DFT results

## perovskite BaZrO₃ supercell of 8 formula units with 1 Zr replaced by Al and another 1 by Ta, lowest arrangement found, stress-free, space group Pm-3m
r²SCAN+rVV10 results
remark: not checked against measurements
normalized projection of the VBM onto O atoms: 0.98
Zr character of the CBM: 0.56
Ta character of the CBM: 0.35
O character of the CBM: 0.05

## non-crystalline Al₃O₃N, reaction Al-O + H2 → Al-H + H-O of one molecule with one Al-O bond, one typical 1.76 Å Al–O bond, bonded neighbours: 2 O and 2 N for the target Al, 3 Al for the outgoing O, whose back-bonds lie at 93° and 137° to the bond
rev-vdW-DF2 on r²SCAN+rVV10 geometries results
remark: not checked against measurements; a learned potential made the glass; the search is unsure in glasses with a metal
energy of the pre-reaction complex relative to the gas-phase molecule and the bare glass: 0.65 eV

## P42/nmc tetragonal ZrO₂:(Sc,H), Sc on 3.12% of cation sites, H on 1.56% of anion sites, zero stress, one Zr₃₁ScO₆₃H special quasirandom structure (SQS)
LDA results
remark: not checked against measurements
shortest lattice parameter of the pseudocubic cell: 5.028 Å
intermediate pseudocubic lattice constant: 5.028 Å
longest cell edge in the pseudocubic setting: 5.103 Å

## α-cristobalite SiO₂ (101) with silanol number αOH = 4.9 nm⁻² (single silanols), C atom (in a molecule with no bond to the surface; bonded to 2 H, O and C; one of 2 alike) of intact adsorbed ethylene glycol, surface coverage 0.61 nm⁻²
HSE06 ΔSCF on r²SCAN+rVV10 geometries results
remark: its lab check passed, but had no case like this
binding energy Eb of the carbon 1s level with respect to the vacuum level of the surface without adsorbates (calibrated to one measured line): 292.61 eV

## clean c-TaN(100) with a distorted structure, C atom (in CH3O; bonded to 3 H and O) of reacted SiMe3(OMe) (split into C3H9Si (on N) and CH3O (on Ta)), surface coverage 0.65 nm⁻²
r²SCAN on r²SCAN+rVV10 geometries results
remark: the thin slab distorts; the surface is metastable, as it has a lower form; other products may be lower
initial-state Bader charge of C (no core hole): 0.54 e
final-state partial charge on C from Bader analysis, including the charge of the core hole: -0.58 e
Bader electrons gained by the adsorbate upon core-hole creation (overestimates the charge transfer): 0.44

## amorphous oxide with a metal composition of In:Ga:Zn = 1:1:2, Ga atom (bonded to 4 O; 2.43 Å from the defect) at an O vacancy (charge +2; the missing O was bonded to 1 Ga and 3 Zn; nearest metals Zn at 1.7 Å, Zn at 2.4 Å, Ga at 2.4 Å, Zn at 3.0 Å and Ga at 3.3 Å)
LAK on r²SCAN geometries results
remark: such values missed their lab check; a learned potential made the glass; includes a lasting rearrangement of the glass
⁷¹Ga quadrupolar coupling constant C_Q: 36.2 MHz

## CH₃Br* → CH₃* + Br* elementary reaction on Si-terminated ZrSi₂ ((021) facet, axes c < a < b)
RPBE//rev-vdW-DF2 results
activation energy from the adsorbed reactant: 0.90 eV
Ea,app (from the gas-phase reactant): 0.90 eV

## missing nitrogen atom near the interface of Al₀.₅Ga₀.₅N coherently grown on GaN(0001), 6.0-Å depth in Al₀.₅Ga₀.₅N relative to interface 1, where Al₀.₅Ga₀.₅N meets the (0001) Ga-face of GaN, 2 bonds to Al and 2 to Ga
HISS results
remark: one site in one model; one charge is only metastable; the same calculation in HSE06 missed its lab check
(0/-1) charge transition level above the VBM of GaN: 4.19 eV

## the reaction WF6* → WF5* + F* on Si-terminated tetragonal WSi2(112) precovered with 4.8 CH3 per nm², 1.24 nm² cell
harmonic transition-state theory on r²SCAN+rVV10//rev-vdW-DF2 results
remark: the same calculation in rev-vdW-DF2 missed its lab check on clean surfaces' barriers; the layer rearranges into a higher form than its reference, and a lower one may exist; DFT didn't follow the whole path; may be too fast, as any rise to the separated fragments isn't counted
200 °C forward rate constant, log10(k/s⁻¹): -7.6
300 °C forward rate constant, log10(k/s⁻¹): -4.1
400 °C forward rate constant, log10(k/s⁻¹): -1.7
log10 of the reactive uptake coefficient at 300 °C, excluding site blocking by the layer: -14.9

## (213̄0)-plane 180° domain wall of wz-AgI, kinked IDB*, kink spacing 2½ cells, migrating by kink motion, +3% biaxial strain perpendicular to the polar axis
r²SCAN+rVV10 results
remark: not checked against measurements; the functionals may have ended in unlike forms of the wall
γDW: 15.3 mJ/m²

## hydroxylated m-HfO₂(001) slab with 7.6 bridge-bonded OH per nm² of surface, C atom (in C9H21O3Ti; bonded to 3 H and C; one of 6 alike) of the adsorbed product of the step O-H* + Ti(OiPr)4 → O-Ti(OiPr)3* + iPrOH, surface coverage 0.95 nm⁻²
HSE06 ΔSCF on r²SCAN+rVV10 geometries results
remark: its lab check passed, but had no case like this; the product may have lower forms
binding energy Eb of the carbon 1s level with respect to the vacuum level of the surface without adsorbates (calibrated to one measured line): 289.82 eV

## OsAl in Pm3̄m, free-standing [100] NW (diameter 0.83 nm), 12 atoms per unit cell, composition Al₆Os₆
PBEsol on rescaled r²SCAN geometries results
remark: not checked against measurements
per-atom excess energy E_exc vs. bulk (0 K): 1.203 eV per atom
effective surface energy γ_eff at 0 K (excess energy per nominal area): 2.97 J/m^2